Calculated properties

ThTlTe$_{2}$Br [P2$_{1}$/m], (110) face, 8.0 Å thick film by r²SCAN → surface energy 0.4 J/m2
Ca$_{3}$Sn [P6$_{3}$/mmc], (0001) face, 11.1 Å thick film by HSE (remark: doubtful: it includes the strain energy of another functional's geometry) → surface energy 0.7 J/m2
SrScP [P4/nmm], (100) face, 16.6 Å thick film by HSE03 (remark: doubtful: it includes the strain energy of another functional's geometry) → surface energy 0.8 J/m2
MnPd$_{4}$ [I4/m], (110) face, 12.9 Å thick film by HSE (remark: not the ground state; doubtful: it includes the strain energy of another functional's geometry) → surface energy 1.6 J/m2
Sc7Ge2Te2 [Imm2], (010) surface, 13.7 Å film by BEEF-vdW (remark: doubtful: it includes the strain energy of another functional's geometry) → surface energy 1.4 J/m2
Hf$_{4}$CuZn [P4/mcc], (101) face, 3.9 Å thick film by r²SCAN → surface energy 1.9 J/m2
ordered Cd$_{0.6}$Zn$_{0.4}$S$_{0.4}$Te$_{0.6}$ [Imm2], (100) face, 4.3 Å thick film by PET-OMAD-S (machine-learned potential) → surface energy 0.3 J/m2
MgTe$_{2}$ (magnesium ditelluride) [Pnnm], (010) face, 10.6 Å thick film by r²SCAN → surface energy 0.3 J/m2
VNbO$_{4}$ [C2/m], (110) face, 3.7 Å thick film by PBEsol+SOC (remark: doubtful: it includes the strain energy of another functional's geometry) → surface energy 0.7 J/m2
BaRhCu2 [R3m], (11-20) surface, 8.6 Å film by HSEsol+SOC (remark: doubtful: it includes the strain energy of another functional's geometry) → surface energy 1.0 J/m2
MoCo3 [Pmmn], (100) surface, 8.0 Å film by r²SCAN (remark: doubtful) → surface energy 2.6 J/m2
RaCd$_{2}$Sb$_{2}$ [P$\bar{3}$m1], (11$\bar{2}$0) face, 12.0 Å thick film by GGA-PBEsol → surface energy 0.5 J/m2
Ta$_{4}$AuSiC$_{2}$ [P$\bar{6}$m2], (11$\bar{2}$0) face, 7.9 Å thick film by HSE (remark: doubtful: it includes the strain energy of another functional's geometry) → surface energy 2.7 J/m2
Be$_{6}$NiZn [R$\bar{3}$m], (11$\bar{2}$0) face, 9.2 Å thick film by r²SCAN → surface energy 1.8 J/m2
ordered InP$_{0.25}$As$_{0.75}$ [Pmn2$_{1}$], (100) face, 4.3 Å thick film by PET-MAD-S 1.6 (machine-learned potential) → surface energy 0.5 J/m2
MoP (molybdenum monophosphide) [I4$_{1}$md], (110) face, 4.5 Å thick film by BEEF-vdW (remark: doubtful: it includes the strain energy of another functional's geometry) → surface energy 2.0 J/m2